Computed values

crystal & space group & measured & theory & second-order elastic constant C33 [GPa] & second-order elastic constant C44 [GPa] & second-order elastic constant C66 [GPa] \\
\hline
zinc-blende CdTe & F-43m & C44 = 20.61 GPa (zinc blende, 77 K) & vdW-DF-cx & 50.1 & 18.6 & 18.6 \\